| formula | symmetry | case | theory | lattice thermal conductivity within one 100 nm grain (a) [W/(m K)] | lattice thermal conductivity within one 100 nm grain (b) [W/(m K)] | lattice thermal conductivity within one 100 nm grain (c) [W/(m K)] |
|---|---|---|---|---|---|---|
| monoclinic LiSrGaN2 | C2/m | at T = 600 K | DFT-r2SCAN | 1.5 | 1.3 | 1.4 |